We ran r²SCAN-D4//rev-vdW-DF2 on solid Pd(C8H11O2)2 (C8H11O2 has SMILES CC(=O)C1=C([O-])CCCC1) (molecular crystal, space group 61 (Pbca), unit cell of 4 formula units) (remark: the same calculation in rev-vdW-DF2 missed its lab check on differences between like compounds) and found that its Δ_subH at 298 K is 152.6 kJ mol⁻¹.
When the sublimation 1/2 Ga2(C3H7S)6(s) → GaC9H21S3(g) (C3H7S has SMILES CC(C)[S-]) (molecular crystal, space group P-1, 1 formula unit per primitive cell, hypothetical structure derived from the Al analogue, idealized ordered version of a disordered crystal) is calculated with rev-vdW-DF2 (remark: this method missed its lab check on differences between like compounds; this functional's sublimation energies depend on the pseudopotentials), the Δ_subH at 298 K is 139.9 kJ mol⁻¹.
When solid Ga(hfac)(Me)2 (molecular crystal, space group I41/a, 8 formula units per primitive cell, hypothetical packing copied from the In analogue, an ordered model of a disordered crystal) is calculated with r²SCAN+rVV10//rev-vdW-DF2 (remark: the same calculation in rev-vdW-DF2 missed its lab check on differences between like compounds), the Δ_subH at 298 K is 76.5 kJ mol⁻¹.
When solid Sn(tBu)2(OAc)2 (molecular crystal, sp. gr. P21/c, Z(primitive) = 4) is calculated with PBE0-D4//rev-vdW-DF2 (remark: the same calculation in rev-vdW-DF2 missed its lab check on differences between like compounds), the Δ_subH at 298 K is 91.2 kJ mol⁻¹.
We ran PBE0-D4//rev-vdW-DF2 on solid Ba(C5Me5)2(thf)2 (molecular crystal, sp. gr. C2/c, Z(primitive) = 4) (remark: the same calculation in rev-vdW-DF2 missed its lab check on differences between like compounds) and found that its Δ_subH at 298 K is 154.9 kJ mol⁻¹.
We ran r²SCAN+rVV10//rev-vdW-DF2 on solid Pd(C9H5F5NO)2 (C9H5F5NO has SMILES [O-]C(=Cc1ccccn1)C(F)(F)C(F)(F)F) (molecular crystal, sp. gr. P21/c, Z(primitive) = 2) (remark: the same calculation in rev-vdW-DF2 missed its lab check on differences between like compounds) and found that its Δ_subH at 298 K is 174.1 kJ mol⁻¹.